Simulation summary

The (010) surface of orthorhombic Y2TiO5 [Pnma] was studied in DFT-r2SCAN, where its surface energy γ equals 1.17 J/m^2. The (001) surface of aluminum thiophosphate [C2/m, No. 12] was studied in r2SCAN+rVV10, where its surface energy γ equals 0.14 J/m^2.